Computed values

With PBEsol, we obtain for monoclinic Hg₂MgSSe₅Zn₃ in #8 a calculated energy gap of 0.6 eV.

With DD-r2SCANH, we obtain for monoclinic F₈GeSr₂ in #12 a calculated energy gap of 11.2 eV.

With HSE06, we obtain for the (110) surface of Sc2ZnN in Cmcm (9.3 Å film) a calculated energy gap of 0.0 eV.

With HSE06, we obtain for a (100) film of Ag8Cu (about 9 Å thick ({731} on the underlying cubic axes), with Pd for the outermost Ag) a calculated energy gap of 0.0 eV.

Calculations on the (11-20) surface of SrMg5P4 in P-3m1 (6.3 Å film) with HISS yield a calculated energy gap of 1.9 eV.

With LDA, we obtain for monoclinic CoNiRh₂Sc₄ in #12 a calculated energy gap of 0.0 eV.

With HSE12, we obtain for the (010) monoclinic Ba₂O₅Y₂ surface in #12 (thickness t = 8.5 Å) a calculated energy gap of 3.7 eV.

With r²SCAN, we obtain for the (110) monoclinic Ag₃Ga₂Sr surface in #12 (thickness t = 12.4 Å) a calculated energy gap of 0.0 eV.